DFT results

With r2SCAN+rVV10, we obtain for the reaction BH3(g) → BH2* + H* (dissociative adsorption; BH2 goes to the Ge atom and H to the Sn atom) at neighbouring atoms of two dimers in one row (bare Ge and bare Sn) on clean (001) surface of germanium with 2×1 periodicity (slab model with a 2.56 nm² lateral cell) (remark: not checked against measurements) an adsorption energy before reaction (negative if bound) of -1.48 eV, a reaction energy (from the separated reactants to the product) of -0.77 eV and a reaction energy (from the separated reactants to the product, at the best site found) of -1.35 eV.
Calculations on the reaction O-SiMe2(NMe2)* + H → O-SiMe(NMe2)* + CH4 (ligand's removal by a hydrogen atom; following O-H* + SiMe2(NMe2)2 → O-SiMe2(NMe2)* + HNMe2; the grafted Si is bonded to one O of the surface) on α-cristobalite SiO2(101) with 4.9 Q3 silanols (single Si-OH) per nm² (slab model with a 1.63 nm² lateral cell) with RPBE//r2SCAN+rVV10 (remark: not checked against measurements) yield an adsorption energy before reaction (negative if bound) of 0.05 eV, a reaction energy (from the separated reactants to the separated products) of -0.94 eV, a reaction energy (from the separated reactants to the adsorbed products, before desorption) of -0.82 eV and a desorption energy of the gaseous product of -0.12 eV.
Calculations on the reaction MoOCl4 → MoOCl3* + Cl* (dissociative adsorption) on pristine Co(0001) surface (slab model with a 0.84 nm² lateral cell) with rev-vdW-DF2//r2SCAN+rVV10 (remark: not checked against measurements) yield an adsorption energy before reaction (negative if bound) of -3.49 eV, a reaction energy (from the separated reactants to the product) of -3.88 eV and a reaction energy (from the separated reactants to the product, at the best site found) of -4.03 eV.
Calculations on the reaction H2O(g) → OH* + H* (dissociative adsorption; OH goes to the Ga atom and H to the N atom) at two bonded surface atoms (bare Ga and bare N) on clean GaN (11-20) (slab model with a 1.14 nm² lateral cell) with ωB97M-V//r2SCAN+rVV10 (remark: not checked against measurements) yield an adsorption energy before reaction (negative if bound) of -1.51 eV and a reaction energy (from the separated reactants to the product) of -1.69 eV.
With HSE06-D3(BJ)//r2SCAN+rVV10, we obtain for the etch step (*Si)2SiF2 + HF(g) → (*Si)SiF3 + *SiH (HF breaking the Si-Si back bond; once the site has reacted with 1 F2) on Si(100) 2×1 with both atoms of every dimer bearing one F (periodic surface cell, 1.18 nm² in area) (remark: not checked against measurements) an adsorption energy before reaction (negative if bound) of -0.26 eV and a reaction energy (from the separated reactants to the product) of -1.08 eV.
Calculations on the reaction O-H* + HfCp(NMe2)3 → O-Hf(C5H5)(NMe2)2* + HNMe2 (first ligand exchange) on monoclinic HfO2(-111) with hydroxyl coverages of 2.3 OH/nm² (terminal) and 2.3 OH/nm² (bridging) (slab model with a 1.31 nm² lateral cell) with r2SCAN+rVV10 (remark: not checked against measurements) yield an adsorption energy before reaction (negative if bound) of -1.33 eV and a reaction energy (from the separated reactants to the separated products, at the best site found) of -3.12 eV.
With rev-vdW-DF2//r2SCAN+rVV10, we obtain for the etch step (*N)3Si(NH2) + HF(g) → (*N)2SiF(NH2) + *NH (HF breaking the Si-N back bond, with a neighbouring group of the surface as the proton's relay) on β-Si3N4(10-10) with 4.5 NH2 and 4.5 NH per nm² (1.32 nm² cell) (remark: not checked against measurements) an adsorption energy before reaction (negative if bound) of -0.86 eV, a reaction energy (from the separated reactants to the product) of -0.37 eV and a reaction energy (from the separated reactants to the product, at the best site found) of -0.76 eV.
With RPBE//r2SCAN+rVV10, we obtain for the reaction SiCl2(g) + H* → SiHCl2* (insertion in a surface bond) at a surface C atom on H-covered 4H-SiC(000-1) (0.98 nm² cell) (remark: not checked against measurements) an adsorption energy before reaction (negative if bound) of 0.17 eV and a reaction energy (from the separated reactants to the product) of -0.90 eV.
With HSE06-D3(BJ)//r2SCAN+rVV10, we obtain for the reaction SiCl2(g) → SiCl2* (addition to dangling bonds; the Si atom bridges the two sites) at the two atoms of one dimer (bare Ge and bare Ge) on otherwise H-covered Ge(001) with a (2×1) reconstruction (slab model with a 2.56 nm² lateral cell) (remark: not checked against measurements; one of the step's bonds has already formed) an adsorption energy before reaction (negative if bound) of -1.53 eV.
Calculations on the reaction SiHCl3(g) → SiHCl2* + Cl* (dissociative adsorption; SiHCl2 goes to the Ge atom and Cl to the Si atom) at two neighbouring rebonded atoms at a step's foot (bare Si and bare Ge) on H-covered Si(001)-(2×1) with rebonded SB step edges, apart from the reacting sites (slab model with a 4.73 nm² lateral cell) with RPBE//r2SCAN+rVV10 (remark: not checked against measurements) yield an adsorption energy before reaction (negative if bound) of 0.26 eV and a reaction energy (from the separated reactants to the product) of -1.60 eV.
Calculations on the reaction N-H* + Sn(NMe2)4 → N-Sn(NMe2)3* + HNMe2 (first ligand exchange) on AlN(10-10), with one NH2 on each top Al and one H on each top N (0.93 nm² cell) with ωB97M-V//r2SCAN+rVV10 (remark: not checked against measurements) yield an adsorption energy before reaction (negative if bound) of -0.94 eV, a reaction energy (from the separated reactants to the separated products) of -0.49 eV, a reaction energy (from the separated reactants to the separated products, at the best site found) of -0.85 eV, a reaction energy (from the separated reactants to the adsorbed products, before desorption) of -0.66 eV and a desorption energy of the gaseous product of 0.17 eV.
With HSE06-D3(BJ)//r2SCAN+rVV10, we obtain for the reaction Si2H6(g) → SiH3* + SiH3* (dissociative adsorption) at the two atoms of one dimer (bare Si and bare Si) on H-terminated Si0.75Ge0.25(001)-(2×1) apart from the reaction site (slab model with a 2.41 nm² lateral cell) (remark: not checked against measurements; one random arrangement of the alloy) an adsorption energy before reaction (negative if bound) of -0.63 eV and a reaction energy (from the separated reactants to the product) of -2.87 eV.